First-principles data

β-Si₃N₄(0001) with NH₂ and NH coverages of 6.0 and 6.0 nm⁻², band of the symmetric N-H stretch of NH2 bonded to Mo (one mode per cell) at the reacting site after the step N-MoCl4* + NH3 → N-MoCl3(NH2)* + HCl (earlier: MoCl5 binds at N-H and loses Cl as HCl; one surface proton had also moved), simulation cell of 1.5 nm²; r2SCAN+rVV10 (remark: such values missed their lab check in r2SCAN+rVV10; the product may have lower forms); harmonic wavenumber: 3467 cm-1; anharmonic wavenumber (Morse estimate): 3306 cm-1; harmonic wavenumber with D in place of H: 2502 cm-1
thermal ALD of Ru on Ru(10-15) using RuCp2/O₂/H₂ cycles, doses: 10 Pa for 2 s then 100 Pa for 10 s then 100 Pa for 10 s, with 5 s purges; a mean-field microkinetic model on r2SCAN+rVV10//rev-vdW-DF2 (worse than guessing on published processes) (remark: this model missed its lab check; every site acts as a step edge in the model; the precursor already loosens a ligand as it lands; the model has no sink for the precursor's carbon, so any that stays limits growth; no growth of Ru; that may be false, as this functional puts deposition too far uphill); net Ru growth per cycle (100 °C): 0.00 atoms/nm²